{"compound": "MgSnI4", "space_group": "P2/m", "method": "DFT-r2SCAN", "shear modulus [GPa]": 6, "Young's modulus [GPa]": 15}
{"compound": "K7AsTeS", "space_group": "P63mc", "method": "r2SCAN+rVV10", "shear modulus [GPa]": 9, "Young's modulus [GPa]": 22}
{"compound": "W8Fe2Al", "space_group": "P4/nmm", "method": "DFT-r2SCAN", "shear modulus [GPa]": 134, "Young's modulus [GPa]": 343}
{"compound": "Sr4GeS2", "space_group": "I41/amd", "method": "DFT-r2SCAN", "shear modulus [GPa]": 22, "Young's modulus [GPa]": 55}
{"compound": "GaAlO3", "space_group": "Pna21", "method": "DFT-r2SCAN", "shear modulus [GPa]": 99, "Young's modulus [GPa]": 255}
{"compound": "Ta2FeOsAl2", "space_group": "P4/mmm", "method": "DFT-r2SCAN", "shear modulus [GPa]": 85, "Young's modulus [GPa]": 222}
{"compound": "Cu3NbO6", "space_group": "Ia-3", "method": "DFT-r2SCAN", "shear modulus [GPa]": 68, "Young's modulus [GPa]": 182}
{"compound": "TaWSe4", "space_group": "P3m1", "method": "r2SCAN+D4", "shear modulus [GPa]": 30, "Young's modulus [GPa]": 73}
{"compound": "HfTi3O8", "space_group": "P21", "method": "DFT-r2SCAN", "shear modulus [GPa]": 84, "Young's modulus [GPa]": 223}
{"compound": "BiSbSe3", "space_group": "P21/c", "method": "r2SCAN+D4", "shear modulus [GPa]": 13, "Young's modulus [GPa]": 33}
{"compound": "Ti2Ru4AlSi", "space_group": "P4/mmm", "method": "DFT-r2SCAN", "shear modulus [GPa]": 118, "Young's modulus [GPa]": 304}
{"compound": "FeCo3Ga4", "space_group": "Im-3m", "method": "DFT-r2SCAN", "shear modulus [GPa]": 88, "Young's modulus [GPa]": 219}
{"compound": "TiBeGe", "space_group": "P63/mmc", "method": "DFT-r2SCAN", "shear modulus [GPa]": 98, "Young's modulus [GPa]": 235}
{"compound": "BaVO3Cl", "space_group": "Pnma", "method": "r2SCAN+rVV10", "shear modulus [GPa]": 30, "Young's modulus [GPa]": 78}
{"compound": "YScZr4V6N6", "space_group": "Pmm2", "method": "DFT-r2SCAN", "shear modulus [GPa]": 123, "Young's modulus [GPa]": 306}
{"compound": "Hg9O2F14", "space_group": "P-3", "method": "r2SCAN+rVV10", "shear modulus [GPa]": 18, "Young's modulus [GPa]": 50}
{"compound": "TaFeRuAl", "space_group": "F-43m", "method": "DFT-r2SCAN", "shear modulus [GPa]": 149, "Young's modulus [GPa]": 372}
{"compound": "CsGaS2-mC64", "method": "DFT-r2SCAN", "shear modulus [GPa]": 16, "Young's modulus [GPa]": 41}
{"compound": "Hf3Ti3C2N3", "space_group": "P21/m", "method": "DFT-r2SCAN", "shear modulus [GPa]": 154, "Young's modulus [GPa]": 377}
{"compound": "CuIn2Al2F15", "space_group": "R-3c", "method": "r2SCAN+rVV10", "shear modulus [GPa]": 42, "Young's modulus [GPa]": 98}
{"compound": "Sc4Zr3O12", "space_group": "P-1", "method": "DFT-r2SCAN", "shear modulus [GPa]": 79, "Young's modulus [GPa]": 209}
{"compound": "CoAlGeO5", "space_group": "P-1", "method": "DFT-r2SCAN", "shear modulus [GPa]": 137, "Young's modulus [GPa]": 346}
{"compound": "Pt2PbSn", "space_group": "P-6m2", "method": "DFT-PBEsol", "shear modulus [GPa]": 40, "Young's modulus [GPa]": 110}
{"compound": "In4ZrSe6", "space_group": "P-3m1", "method": "r2SCAN+rVV10", "shear modulus [GPa]": 17, "Young's modulus [GPa]": 42}
{"compound": "Ru4Ir6Sb11Te9", "space_group": "P1", "method": "DFT-r2SCAN", "shear modulus [GPa]": 74, "Young's modulus [GPa]": 185}
{"compound": "Y4N2SF2", "space_group": "R-3m", "method": "DFT-r2SCAN", "shear modulus [GPa]": 75, "Young's modulus [GPa]": 188}
{"compound": "CaOs2Si2", "space_group": "I4/mmm", "method": "DFT-r2SCAN", "shear modulus [GPa]": 80, "Young's modulus [GPa]": 202}
{"compound": "NaRh4Si3", "space_group": "P4/mmm", "method": "DFT-r2SCAN", "shear modulus [GPa]": 52.7, "Young's modulus [GPa]": 141}
{"compound": "SrV3O9", "space_group": "C2221", "method": "DFT-r2SCAN", "shear modulus [GPa]": 11, "Young's modulus [GPa]": 30}
{"compound": "CsThRu4As4", "space_group": "P4/mmm", "method": "DFT-r2SCAN", "shear modulus [GPa]": 41, "Young's modulus [GPa]": 104}
{"compound": "Sr3VSe5", "space_group": "Pnma", "method": "r2SCAN+D4", "shear modulus [GPa]": 17, "Young's modulus [GPa]": 45}
{"compound": "Zn2Ti3Se2S6", "space_group": "P4332", "method": "r2SCAN+rVV10", "shear modulus [GPa]": 29, "Young's modulus [GPa]": 75}